First-principles data

crystal; symmetry; system; theory; remark; result
Sb2SSe2; C2/m; -; r²SCAN+D4; -; volume 26.3 Å³ per atom
SnCa3Se4; P4/mmm; (1 1 0) slab, 8.8 Å slab; SCAN+rVV10; -; electron affinity 3.06 eV
NiPtRuIrSi4; Ima2; -; r²SCAN; -; volume 13.1 Å³ per atom
AlNi4Fe; C2/m; (1 0 0) slab, 3.8 Å slab; GGA-PBEsol; -; "density of states within about 0.2 eV of the Fermi level 1.006 states/eV per atom; spin polarisation near the Fermi level -58.03 %; largest spin moment on one atom 2.687 μB"
CuAu3Mg2; Cmmm; (0 1 0) slab, 20.2 Å slab; MS-B86bl; -; density of states within about 0.2 eV of the Fermi level 0.279 states/eV per atom
Au7Pd2; P-31m; -; LDA; -; density of states within about 0.4 eV of the Fermi level 0.402 states/eV per atom
In7P5Sb2; P1; -; r²SCAN; -; "lattice constant a 4.307 Å; lattice constant b 7.440 Å; lattice constant c 12.92 Å"
CoTiGe; Pnma; -; PET-OMat-S (machine-learned potential); -; bulk modulus 156 GPa
La2BiSbO8; C2; -; rSCAN; -; mean electron effective mass 0.54 electron masses
In2ZnSSe3; P1; -; HSE; -; "lattice constant a 5.712 Å; lattice constant b 5.715 Å; lattice constant c 7.022 Å"
GaIn6PAs6; Imm2; magnesium-for-indium substitution (site 4 of 6), 1 of 12 replaced; HSE; doubtful: it includes the strain energy of another functional's geometry; substitution energy 0.40 eV
marcasite-type NiSe2; -; -; HSE; -; density of states within about 0.2 eV of the Fermi level 0.393 states/eV per atom
PtCaBa; P4/nmm; (1 0 0) slab, 9.4 Å slab; optPBE-vdW; -; work function 2.76 eV
La4RhIn; C2/c; -; GGA-PBEsol; -; elastic Debye temperature 149.4 K
Pb2SnSe2Te; P3m1; Sb substituting for Sn, 1 in 4; PET-OMat-S (machine-learned potential); -; substitution energy 0.76 eV
Y4As3Te; Pmmm; -; MS0; -; density of states within about 0.4 eV of the Fermi level 0.233 states/eV per atom